Calculated properties

formula & space group & case & method & separation between the scandium atom and each of its 4 nearest phosphorus atoms [angstrom] & harmonic scandium–phosphorus stretch constant for the 4 closest phosphorus atoms [eV/Å²] \\
\hline
zinc-blende InP & F-43m & Sc on In's site, neutral & r²SCAN & 2.56 & 5.8 \\